Relaxed structures from a DFT study of (CH3)2NNH2 adsorbed on Ir(111) precovered with 1.9 hfac per nm²

They can include metastable forms and reference structures, such as a clean host or a free molecule. Learned potentials proposed many of the starting structures, and made any amorphous part.

A slab (C17F18H11Ir150N2O6), relaxed in rev-vdW-DF2 with the first 100 atoms held:
204
Lattice="13.643 0 0 -6.8215 11.8152 0 0 0 30" pbc="T T F"
Ir 1.364 0.788 6
Ir 4.093 0.788 6
Ir 6.821 0.788 6
Ir 9.55 0.788 6
Ir 12.279 0.788 6
Ir 0 3.151 6
Ir 2.729 3.151 6
Ir 5.457 3.151 6
Ir 8.186 3.151 6
Ir 10.914 3.151 6
Ir -1.364 5.514 6
Ir 1.364 5.514 6
Ir 4.093 5.514 6
Ir 6.822 5.514 6
Ir 9.55 5.514 6
Ir -2.729 7.877 6
Ir 0 7.877 6
Ir 2.729 7.877 6
Ir 5.457 7.877 6
Ir 8.186 7.877 6
Ir -4.093 10.24 6
Ir -1.364 10.24 6
Ir 1.364 10.24 6
Ir 4.093 10.24 6
Ir 6.822 10.24 6
Ir 0 0 8.228
Ir 2.729 0 8.228
Ir 5.457 0 8.228
Ir 8.186 0 8.228
Ir 10.914 0 8.228
Ir -1.364 2.363 8.228
Ir 1.364 2.363 8.228
Ir 4.093 2.363 8.228
Ir 6.822 2.363 8.228
Ir 9.55 2.363 8.228
Ir -2.729 4.726 8.228
Ir 0 4.726 8.228
Ir 2.729 4.726 8.228
Ir 5.457 4.726 8.228
Ir 8.186 4.726 8.228
Ir -4.093 7.089 8.228
Ir -1.364 7.089 8.228
Ir 1.364 7.089 8.228
Ir 4.093 7.089 8.228
Ir 6.821 7.089 8.228
Ir -5.457 9.452 8.228
Ir -2.729 9.452 8.228
Ir 0 9.452 8.228
Ir 2.729 9.452 8.228
Ir 5.457 9.452 8.228
Ir 0 1.575 10.456
Ir 2.729 1.575 10.456
Ir 5.457 1.575 10.456
Ir 8.186 1.575 10.456
Ir 10.914 1.575 10.456
Ir -1.364 3.938 10.456
Ir 1.364 3.938 10.456
Ir 4.093 3.938 10.456
Ir 6.822 3.938 10.456
Ir 9.55 3.938 10.456
Ir -2.729 6.301 10.456
Ir 0 6.301 10.456
Ir 2.729 6.301 10.456
Ir 5.457 6.301 10.456
Ir 8.186 6.301 10.456
Ir -4.093 8.665 10.456
Ir -1.364 8.665 10.456
Ir 1.364 8.665 10.456
Ir 4.093 8.665 10.456
Ir 6.821 8.665 10.456
Ir -5.457 11.027 10.456
Ir -2.729 11.027 10.456
Ir 0 11.027 10.456
Ir 2.729 11.027 10.456
Ir 5.457 11.027 10.456
Ir 1.364 0.788 12.684
Ir 4.093 0.788 12.684
Ir 6.821 0.788 12.684
Ir 9.55 0.788 12.684
Ir 12.279 0.788 12.684
Ir 0 3.151 12.684
Ir 2.729 3.151 12.684
Ir 5.457 3.151 12.684
Ir 8.186 3.151 12.684
Ir 10.914 3.151 12.684
Ir -1.364 5.514 12.684
Ir 1.364 5.514 12.684
Ir 4.093 5.514 12.684
Ir 6.822 5.514 12.684
Ir 9.55 5.514 12.684
Ir -2.729 7.877 12.684
Ir 0 7.877 12.684
Ir 2.729 7.877 12.684
Ir 5.457 7.877 12.684
Ir 8.186 7.877 12.684
Ir -4.093 10.24 12.684
Ir -1.364 10.24 12.684
Ir 1.364 10.24 12.684
Ir 4.093 10.24 12.684
Ir 6.822 10.24 12.684
Ir 0.002 -0.001 14.906
Ir 2.708 0.006 14.909
Ir 8.201 0.006 14.937
Ir -1.357 2.356 14.907
Ir 1.354 2.357 14.902
Ir 4.072 2.357 14.88
Ir 6.818 2.356 14.886
Ir 9.542 2.357 14.899
Ir -2.716 4.742 14.878
Ir 0.013 4.728 14.917
Ir 2.717 4.733 14.931
Ir 5.472 4.712 14.918
Ir 8.186 4.729 14.908
Ir -4.079 7.098 14.902
Ir -1.365 7.108 14.918
Ir 1.374 7.102 14.934
Ir 4.09 7.085 14.897
Ir 6.851 7.08 14.903
Ir -2.73 9.448 14.917
Ir 0.004 9.436 14.929
Ir 2.733 9.444 14.913
Ir 5.463 9.443 14.901
Ir -5.445 9.461 14.939
Ir -1.366 11.804 14.878
Ir 4.078 11.802 14.909
Ir 5.409 1.553 17.04
Ir 4.121 3.936 17.045
Ir 9.599 3.915 17.02
Ir 5.477 6.297 17.043
Ir -0.032 11.043 17.047
Ir 5.446 11.019 17.049
Ir 10.92 1.582 17.064
Ir -1.374 3.947 17.062
Ir 1.364 3.97 17.102
Ir -0.025 6.311 17.076
Ir 2.711 6.298 17.122
Ir 8.171 6.268 17.111
Ir 4.148 8.646 17.143
Ir -1.348 8.675 17.145
Ir 6.827 8.653 17.059
Ir -5.448 11.019 17.129
Ir -2.737 11.068 17.056
Ir 2.72 11.06 17.132
Ir -0.042 1.562 17.17
Ir 2.721 1.616 17.21
Ir 8.159 1.593 17.179
Ir 6.812 3.913 17.154
Ir -2.736 6.274 17.192
Ir -4.089 8.66 17.17
Ir 1.396 8.704 17.225
O 1.721 3.624 19.035
C 1.95 2.265 19.114
O 8.754 5.989 19.066
C -3.623 6.557 19.112
O 2.423 10.653 19.093
C 0.558 1.586 19.249
N 7.251 3.499 19.202
O 3.068 6.291 19.205
C -3.821 8.104 19.244
C 3.644 8.64 19.225
O -1.567 8.949 19.209
C 2.236 9.28 19.154
O -5.741 11.036 19.231
N 7.814 2.112 19.309
H 5.853 1.3 19.459
H 7.967 4.196 19.497
H 9.813 2.732 19.624
C 3.775 7.257 19.615
C 0.488 0.221 19.718
H -0.103 2.25 19.824
H 6.43 3.574 19.819
H -4.737 8.293 19.82
C -2.689 8.841 19.764
H 4.325 9.297 19.779
H 7.189 0.232 19.991
C 6.812 1.26 19.999
C 9.057 2.117 20.122
H 9.408 1.078 20.175
F 4.01 2.804 20.228
F 10.88 4.574 20.177
C 2.865 2.069 20.33
C -2.869 5.924 20.295
F -1.621 6.406 20.445
F 0.87 7.751 20.433
C 1.432 8.976 20.438
F 3.227 0.78 20.506
F 5.246 5.589 20.515
F 5.91 7.667 20.638
C 4.825 6.868 20.686
F 0.467 9.89 20.66
F 12.048 0.543 20.838
H 6.678 1.612 21.037
C 6.433 11.741 20.956
H 8.844 2.502 21.134
F 6.212 10.427 21.112
C -2.769 9.524 21.154
F -2.031 10.647 21.191
F 2.252 2.473 21.47
F -3.542 6.151 21.459
F 2.258 9.028 21.529
F -4.042 9.84 21.475
F 4.29 6.958 21.921
F 0.204 0.394 22.075
F -2.296 8.685 22.102

A slab (C17F18H11Ir150N2O6), relaxed in rev-vdW-DF2 with the first 100 atoms held:
204
Lattice="13.643 0 0 -6.8215 11.8152 0 0 0 30" pbc="T T F"
Ir 1.364 0.788 6
Ir 4.093 0.788 6
Ir 6.821 0.788 6
Ir 9.55 0.788 6
Ir 12.279 0.788 6
Ir 0 3.151 6
Ir 2.729 3.151 6
Ir 5.457 3.151 6
Ir 8.186 3.151 6
Ir 10.914 3.151 6
Ir -1.364 5.514 6
Ir 1.364 5.514 6
Ir 4.093 5.514 6
Ir 6.822 5.514 6
Ir 9.55 5.514 6
Ir -2.729 7.877 6
Ir 0 7.877 6
Ir 2.729 7.877 6
Ir 5.457 7.877 6
Ir 8.186 7.877 6
Ir -4.093 10.24 6
Ir -1.364 10.24 6
Ir 1.364 10.24 6
Ir 4.093 10.24 6
Ir 6.822 10.24 6
Ir 0 0 8.228
Ir 2.729 0 8.228
Ir 5.457 0 8.228
Ir 8.186 0 8.228
Ir 10.914 0 8.228
Ir -1.364 2.363 8.228
Ir 1.364 2.363 8.228
Ir 4.093 2.363 8.228
Ir 6.822 2.363 8.228
Ir 9.55 2.363 8.228
Ir -2.729 4.726 8.228
Ir 0 4.726 8.228
Ir 2.729 4.726 8.228
Ir 5.457 4.726 8.228
Ir 8.186 4.726 8.228
Ir -4.093 7.089 8.228
Ir -1.364 7.089 8.228
Ir 1.364 7.089 8.228
Ir 4.093 7.089 8.228
Ir 6.821 7.089 8.228
Ir -5.457 9.452 8.228
Ir -2.729 9.452 8.228
Ir 0 9.452 8.228
Ir 2.729 9.452 8.228
Ir 5.457 9.452 8.228
Ir 0 1.575 10.456
Ir 2.729 1.575 10.456
Ir 5.457 1.575 10.456
Ir 8.186 1.575 10.456
Ir 10.914 1.575 10.456
Ir -1.364 3.938 10.456
Ir 1.364 3.938 10.456
Ir 4.093 3.938 10.456
Ir 6.822 3.938 10.456
Ir 9.55 3.938 10.456
Ir -2.729 6.301 10.456
Ir 0 6.301 10.456
Ir 2.729 6.301 10.456
Ir 5.457 6.301 10.456
Ir 8.186 6.301 10.456
Ir -4.093 8.665 10.456
Ir -1.364 8.665 10.456
Ir 1.364 8.665 10.456
Ir 4.093 8.665 10.456
Ir 6.821 8.665 10.456
Ir -5.457 11.027 10.456
Ir -2.729 11.027 10.456
Ir 0 11.027 10.456
Ir 2.729 11.027 10.456
Ir 5.457 11.027 10.456
Ir 1.364 0.788 12.684
Ir 4.093 0.788 12.684
Ir 6.821 0.788 12.684
Ir 9.55 0.788 12.684
Ir 12.279 0.788 12.684
Ir 0 3.151 12.684
Ir 2.729 3.151 12.684
Ir 5.457 3.151 12.684
Ir 8.186 3.151 12.684
Ir 10.914 3.151 12.684
Ir -1.364 5.514 12.684
Ir 1.364 5.514 12.684
Ir 4.093 5.514 12.684
Ir 6.822 5.514 12.684
Ir 9.55 5.514 12.684
Ir -2.729 7.877 12.684
Ir 0 7.877 12.684
Ir 2.729 7.877 12.684
Ir 5.457 7.877 12.684
Ir 8.186 7.877 12.684
Ir -4.093 10.24 12.684
Ir -1.364 10.24 12.684
Ir 1.364 10.24 12.684
Ir 4.093 10.24 12.684
Ir 6.822 10.24 12.684
Ir 0 0.002 14.914
Ir 2.744 0.005 14.927
Ir 5.448 0.008 14.906
Ir 10.921 0 14.9
Ir 12.283 2.341 14.918
Ir 4.082 2.359 14.907
Ir 6.811 2.361 14.904
Ir 9.55 2.355 14.886
Ir 0.004 4.719 14.896
Ir 2.709 4.73 14.926
Ir 5.453 4.731 14.872
Ir 8.184 4.748 14.928
Ir 10.917 4.716 14.878
Ir -4.088 7.091 14.894
Ir -1.354 7.086 14.889
Ir 1.355 7.092 14.926
Ir 4.081 7.095 14.892
Ir 6.831 7.091 14.901
Ir -5.44 9.452 14.894
Ir -2.742 9.453 14.941
Ir -0.006 9.464 14.925
Ir 2.719 9.461 14.933
Ir 5.453 9.471 14.892
Ir 1.36 11.8 14.927
Ir 1.362 2.355 14.963
Ir 8.165 1.618 17.043
Ir -2.701 6.267 17.047
Ir 4.132 8.658 17.048
Ir 6.798 8.68 17.041
Ir 2.724 1.549 17.123
Ir -0.018 1.586 17.127
Ir -1.424 3.931 17.058
Ir 1.363 3.948 17.096
Ir 9.542 3.936 17.064
Ir 4.127 3.975 17.052
Ir 6.809 3.963 17.079
Ir 5.452 6.301 17.059
Ir -1.372 8.608 17.056
Ir 1.348 8.65 17.126
Ir -5.444 10.994 17.064
Ir -0.005 11.005 17.086
Ir 2.707 11.044 17.091
Ir 5.459 1.635 17.166
Ir 10.869 1.577 17.191
Ir -0.014 6.27 17.215
Ir 2.76 6.331 17.177
Ir 8.18 6.304 17.192
Ir -4.109 8.64 17.168
Ir -2.697 11.019 17.225
Ir 5.476 11.01 17.192
O 1.016 4.291 19.043
O -0.433 10.92 19.034
O 2.778 11.578 19.026
C 10.665 0.636 19.106
C 0.77 5.646 19.114
C -1.727 11.396 19.123
C 5.2 1.129 19.249
O 0.107 1.372 19.21
O 2.888 1.827 19.209
C 2.171 6.346 19.249
N -4.436 8.151 19.222
O 1.614 8.694 19.2
N 8.452 6.86 19.332
C 5.131 11.574 19.25
H 10.246 5.763 19.596
H 6.616 7.899 19.554
C 4.043 1.863 19.708
C 2.164 7.706 19.748
H -3.536 8.053 19.712
H -4.978 8.892 19.692
C 13.128 0.432 19.762
H 6.103 1.376 19.825
H 2.818 5.693 19.851
H 4.875 10.693 19.857
F 9.243 2.3 20.108
H 8.755 4.933 20.112
C 9.28 5.896 20.102
H 6.605 6.192 20.077
C 7.192 7.119 20.076
C 10.376 1.572 20.295
F -1.269 5.114 20.263
C -0.144 5.864 20.332
F -2.137 9.366 20.339
C -2.335 10.718 20.359
F 11.384 2.449 20.525
F -0.528 7.16 20.477
F -3.676 10.916 20.469
F 5.182 3.726 20.654
F 4.247 8.327 20.679
C 4.207 2.807 20.924
C 2.947 8.06 21.033
F 7.29 10.461 20.968
H 9.426 6.265 21.132
H 7.424 7.429 21.11
C -6.762 11.769 21.113
F 3.082 3.469 21.209
F 10.193 0.861 21.435
F 1.102 0.678 21.518
F 0.491 5.513 21.48
F -1.774 11.164 21.504
F 2.456 9.142 21.64
F 2.979 7.041 21.912
F 4.594 2.122 22.021
F 5.946 11.776 22.08

A slab (C17F18H11Ir150N2O6), relaxed in rev-vdW-DF2 with the first 100 atoms held:
204
Lattice="13.643 0 0 -6.8215 11.8152 0 0 0 30" pbc="T T F"
Ir 1.364 0.788 6
Ir 4.093 0.788 6
Ir 6.821 0.788 6
Ir 9.55 0.788 6
Ir 12.279 0.788 6
Ir 0 3.151 6
Ir 2.729 3.151 6
Ir 5.457 3.151 6
Ir 8.186 3.151 6
Ir 10.914 3.151 6
Ir -1.364 5.514 6
Ir 1.364 5.514 6
Ir 4.093 5.514 6
Ir 6.822 5.514 6
Ir 9.55 5.514 6
Ir -2.729 7.877 6
Ir 0 7.877 6
Ir 2.729 7.877 6
Ir 5.457 7.877 6
Ir 8.186 7.877 6
Ir -4.093 10.24 6
Ir -1.364 10.24 6
Ir 1.364 10.24 6
Ir 4.093 10.24 6
Ir 6.822 10.24 6
Ir 0 0 8.228
Ir 2.729 0 8.228
Ir 5.457 0 8.228
Ir 8.186 0 8.228
Ir 10.914 0 8.228
Ir -1.364 2.363 8.228
Ir 1.364 2.363 8.228
Ir 4.093 2.363 8.228
Ir 6.822 2.363 8.228
Ir 9.55 2.363 8.228
Ir -2.729 4.726 8.228
Ir 0 4.726 8.228
Ir 2.729 4.726 8.228
Ir 5.457 4.726 8.228
Ir 8.186 4.726 8.228
Ir -4.093 7.089 8.228
Ir -1.364 7.089 8.228
Ir 1.364 7.089 8.228
Ir 4.093 7.089 8.228
Ir 6.821 7.089 8.228
Ir -5.457 9.452 8.228
Ir -2.729 9.452 8.228
Ir 0 9.452 8.228
Ir 2.729 9.452 8.228
Ir 5.457 9.452 8.228
Ir 0 1.575 10.456
Ir 2.729 1.575 10.456
Ir 5.457 1.575 10.456
Ir 8.186 1.575 10.456
Ir 10.914 1.575 10.456
Ir -1.364 3.938 10.456
Ir 1.364 3.938 10.456
Ir 4.093 3.938 10.456
Ir 6.822 3.938 10.456
Ir 9.55 3.938 10.456
Ir -2.729 6.301 10.456
Ir 0 6.301 10.456
Ir 2.729 6.301 10.456
Ir 5.457 6.301 10.456
Ir 8.186 6.301 10.456
Ir -4.093 8.665 10.456
Ir -1.364 8.665 10.456
Ir 1.364 8.665 10.456
Ir 4.093 8.665 10.456
Ir 6.821 8.665 10.456
Ir -5.457 11.027 10.456
Ir -2.729 11.027 10.456
Ir 0 11.027 10.456
Ir 2.729 11.027 10.456
Ir 5.457 11.027 10.456
Ir 1.364 0.788 12.684
Ir 4.093 0.788 12.684
Ir 6.821 0.788 12.684
Ir 9.55 0.788 12.684
Ir 12.279 0.788 12.684
Ir 0 3.151 12.684
Ir 2.729 3.151 12.684
Ir 5.457 3.151 12.684
Ir 8.186 3.151 12.684
Ir 10.914 3.151 12.684
Ir -1.364 5.514 12.684
Ir 1.364 5.514 12.684
Ir 4.093 5.514 12.684
Ir 6.822 5.514 12.684
Ir 9.55 5.514 12.684
Ir -2.729 7.877 12.684
Ir 0 7.877 12.684
Ir 2.729 7.877 12.684
Ir 5.457 7.877 12.684
Ir 8.186 7.877 12.684
Ir -4.093 10.24 12.684
Ir -1.364 10.24 12.684
Ir 1.364 10.24 12.684
Ir 4.093 10.24 12.684
Ir 6.822 10.24 12.684
Ir 1.36 2.346 14.912
Ir -1.353 2.358 14.901
Ir 4.069 2.36 14.879
Ir 6.827 2.355 14.884
Ir 9.531 2.352 14.916
Ir -2.726 4.74 14.889
Ir 0.007 4.747 14.906
Ir 2.725 4.74 14.893
Ir 5.454 4.743 14.909
Ir 8.192 4.731 14.879
Ir -4.083 7.11 14.917
Ir -1.368 7.104 14.91
Ir 4.084 7.098 14.903
Ir 6.81 7.082 14.93
Ir -5.45 9.447 14.945
Ir 2.718 9.433 14.907
Ir 5.448 9.434 14.9
Ir -6.813 11.806 14.9
Ir -4.103 11.809 14.912
Ir -1.369 11.794 14.907
Ir 1.361 11.806 14.891
Ir 4.099 11.809 14.871
Ir 1.357 7.099 14.955
Ir -2.728 9.459 14.954
Ir -0.007 9.455 14.985
Ir 5.45 1.626 17.008
Ir 10.905 1.569 17.046
Ir -1.379 3.907 17.038
Ir 4.088 3.905 17.044
Ir 2.773 11.04 17.036
Ir -0.023 1.599 17.119
Ir 1.393 3.913 17.063
Ir 6.849 3.936 17.05
Ir 9.547 3.936 17.071
Ir 0.02 6.231 17.103
Ir 5.486 6.255 17.131
Ir 8.203 6.272 17.072
Ir -4.128 8.64 17.149
Ir 1.357 8.667 17.139
Ir 6.796 8.657 17.074
Ir 5.434 11.016 17.052
Ir -2.7 11.061 17.093
Ir 2.745 1.565 17.215
Ir 8.186 1.585 17.179
Ir -2.721 6.257 17.185
Ir 2.772 6.284 17.174
Ir -1.386 8.64 17.181
Ir 4.095 8.684 17.197
Ir -5.504 11.027 17.154
Ir 0.021 11.076 17.152
O -0.532 5.987 19.024
C 2.888 0.612 19.133
O 4.921 6.066 19.059
C -1.811 6.489 19.1
C 3.643 6.574 19.11
O -2.832 11.576 19.069
O -0.205 1.34 19.204
O 1.486 8.914 19.24
C -5.215 11.547 19.225
N 0.161 11.664 19.201
N 7.841 1.082 19.305
C -1.675 8.05 19.25
C 3.77 8.136 19.271
O -3.963 8.792 19.264
H 6.019 0.069 19.524
H 2.774 11.729 19.521
H 6.198 2.394 19.552
C 0.407 0.375 19.723
H -0.771 8.249 19.845
C -2.84 8.698 19.813
C 2.594 8.767 19.825
H -4.995 10.638 19.795
H 0.555 10.922 19.802
H 4.661 8.34 19.884
C 9.088 0.746 20.033
H 9.748 1.623 19.989
F 11.02 4.409 20.004
F 2.623 4.589 19.981
C 7.117 2.121 20.08
H 7.769 3.003 20.139
F 4.112 2.392 20.2
C -2.496 5.737 20.263
C 2.917 5.867 20.275
C 3.094 1.513 20.367
F 9.903 6.211 20.532
F 1.749 6.475 20.607
F 1.986 2.215 20.686
F 6.357 10.315 20.874
C 6.608 11.642 21.025
H 8.856 0.493 21.078
H 6.89 1.745 21.092
C -2.719 9.277 21.246
F 12.279 0.448 21.33
C 2.64 9.311 21.274
F -1.694 10.176 21.289
F -1.766 5.833 21.398
F 3.694 5.851 21.388
F 3.598 10.263 21.376
F 3.417 0.771 21.461
F 1.453 9.88 21.617
F -3.841 9.879 21.653
F -2.421 8.307 22.132
F -6.189 11.781 22.066
F 2.918 8.364 22.176

A slab (C17F18H11Ir150N2O6), relaxed in rev-vdW-DF2 with the first 100 atoms held:
204
Lattice="13.643 0 0 -6.8215 11.8152 0 0 0 30" pbc="T T F"
Ir 1.364 0.788 6
Ir 4.093 0.788 6
Ir 6.821 0.788 6
Ir 9.55 0.788 6
Ir 12.279 0.788 6
Ir 0 3.151 6
Ir 2.729 3.151 6
Ir 5.457 3.151 6
Ir 8.186 3.151 6
Ir 10.914 3.151 6
Ir -1.364 5.514 6
Ir 1.364 5.514 6
Ir 4.093 5.514 6
Ir 6.822 5.514 6
Ir 9.55 5.514 6
Ir -2.729 7.877 6
Ir 0 7.877 6
Ir 2.729 7.877 6
Ir 5.457 7.877 6
Ir 8.186 7.877 6
Ir -4.093 10.24 6
Ir -1.364 10.24 6
Ir 1.364 10.24 6
Ir 4.093 10.24 6
Ir 6.822 10.24 6
Ir 0 0 8.228
Ir 2.729 0 8.228
Ir 5.457 0 8.228
Ir 8.186 0 8.228
Ir 10.914 0 8.228
Ir -1.364 2.363 8.228
Ir 1.364 2.363 8.228
Ir 4.093 2.363 8.228
Ir 6.822 2.363 8.228
Ir 9.55 2.363 8.228
Ir -2.729 4.726 8.228
Ir 0 4.726 8.228
Ir 2.729 4.726 8.228
Ir 5.457 4.726 8.228
Ir 8.186 4.726 8.228
Ir -4.093 7.089 8.228
Ir -1.364 7.089 8.228
Ir 1.364 7.089 8.228
Ir 4.093 7.089 8.228
Ir 6.821 7.089 8.228
Ir -5.457 9.452 8.228
Ir -2.729 9.452 8.228
Ir 0 9.452 8.228
Ir 2.729 9.452 8.228
Ir 5.457 9.452 8.228
Ir 0 1.575 10.456
Ir 2.729 1.575 10.456
Ir 5.457 1.575 10.456
Ir 8.186 1.575 10.456
Ir 10.914 1.575 10.456
Ir -1.364 3.938 10.456
Ir 1.364 3.938 10.456
Ir 4.093 3.938 10.456
Ir 6.822 3.938 10.456
Ir 9.55 3.938 10.456
Ir -2.729 6.301 10.456
Ir 0 6.301 10.456
Ir 2.729 6.301 10.456
Ir 5.457 6.301 10.456
Ir 8.186 6.301 10.456
Ir -4.093 8.665 10.456
Ir -1.364 8.665 10.456
Ir 1.364 8.665 10.456
Ir 4.093 8.665 10.456
Ir 6.821 8.665 10.456
Ir -5.457 11.027 10.456
Ir -2.729 11.027 10.456
Ir 0 11.027 10.456
Ir 2.729 11.027 10.456
Ir 5.457 11.027 10.456
Ir 1.364 0.788 12.684
Ir 4.093 0.788 12.684
Ir 6.821 0.788 12.684
Ir 9.55 0.788 12.684
Ir 12.279 0.788 12.684
Ir 0 3.151 12.684
Ir 2.729 3.151 12.684
Ir 5.457 3.151 12.684
Ir 8.186 3.151 12.684
Ir 10.914 3.151 12.684
Ir -1.364 5.514 12.684
Ir 1.364 5.514 12.684
Ir 4.093 5.514 12.684
Ir 6.822 5.514 12.684
Ir 9.55 5.514 12.684
Ir -2.729 7.877 12.684
Ir 0 7.877 12.684
Ir 2.729 7.877 12.684
Ir 5.457 7.877 12.684
Ir 8.186 7.877 12.684
Ir -4.093 10.24 12.684
Ir -1.364 10.24 12.684
Ir 1.364 10.24 12.684
Ir 4.093 10.24 12.684
Ir 6.822 10.24 12.684
Ir 1.36 2.369 14.874
Ir 4.09 2.373 14.91
Ir 6.822 2.356 14.883
Ir 9.552 2.357 14.897
Ir 12.259 2.368 14.927
Ir -0.01 4.732 14.893
Ir 2.74 4.725 14.91
Ir 5.447 4.721 14.913
Ir 8.192 4.72 14.892
Ir 10.907 4.729 14.927
Ir -4.092 7.099 14.925
Ir -1.369 7.097 14.939
Ir 1.364 7.105 14.906
Ir 4.098 7.094 14.876
Ir 6.826 7.097 14.894
Ir -2.733 9.435 14.931
Ir 0.006 9.45 14.901
Ir 2.726 9.456 14.915
Ir 5.468 9.465 14.919
Ir 8.178 9.462 14.903
Ir -4.105 11.809 14.905
Ir -1.364 11.805 14.892
Ir 1.367 11.794 14.92
Ir 6.813 11.813 14.909
Ir 4.088 11.81 14.962
Ir -2.755 11.064 17.046
Ir 0.035 1.608 17.054
Ir 2.718 1.593 17.067
Ir 5.447 1.579 17.065
Ir 8.125 1.576 17.06
Ir 10.908 1.588 17.096
Ir 1.365 3.942 17.063
Ir 6.823 3.923 17.061
Ir 8.167 6.248 17.051
Ir -2.743 6.285 17.125
Ir 0.045 6.295 17.055
Ir 2.739 6.306 17.066
Ir 5.457 6.303 17.068
Ir -4.104 8.638 17.092
Ir 4.112 8.617 17.064
Ir -1.385 8.678 17.094
Ir 2.708 11.039 17.125
Ir 5.452 11.004 17.118
Ir 9.531 3.911 17.21
Ir -1.332 3.963 17.178
Ir 1.387 8.646 17.205
Ir 6.833 8.638 17.197
Ir -0.045 11.028 17.189
Ir -5.458 11.07 17.181
Ir 4.093 3.947 17.255
O 10.546 1.932 19.038
O -4.598 8.467 19.026
O -1.318 9.22 19.024
C 10.313 3.29 19.113
C 7.76 8.964 19.107
C -0.257 10.097 19.108
O -2.459 6.329 19.201
O 2.825 10.85 19.205
O 5.597 11.273 19.189
C -1.929 3.972 19.252
C 1.039 9.229 19.259
C -5.756 10.512 19.254
N 4.06 4.051 19.495
H 2.867 5.668 19.61
H 3.233 2.123 19.749
H 2.034 3.456 19.72
H 6.154 4.344 19.684
C -1.894 5.34 19.73
H 4.486 6.01 19.67
C 6.73 11.24 19.731
H 5.606 2.64 19.793
H -1.282 3.315 19.849
C 2.199 9.93 19.78
H -4.857 10.732 19.847
H 0.789 8.354 19.876
N 3.764 5.364 20.025
C 3.027 3.151 20.078
C 5.378 3.674 20.078
F 7.047 6.912 20.141
F -1.688 11.778 20.07
F 8.237 2.811 20.214
C 9.386 3.519 20.322
C 7.085 8.26 20.297
C -0.563 11.041 20.288
F 7.268 0.098 20.529
F 9.053 4.823 20.482
F 5.809 8.678 20.48
F 0.266 5.391 20.695
C 0.025 0.241 21.039
F 1.18 0.965 21.028
C -1.046 5.661 20.983
F 3.141 8.212 21.09
F 12.648 1.094 21.193
H 3.071 3.229 21.175
H 5.321 3.775 21.173
C 2.743 9.512 21.166
F -1.135 6.943 21.342
F 7.758 8.505 21.446
F -0.779 10.34 21.425
F 9.991 3.116 21.468
F 3.778 10.261 21.554
F -1.396 4.886 22.026
F 1.782 9.585 22.108
F 6.889 11.234 22.106
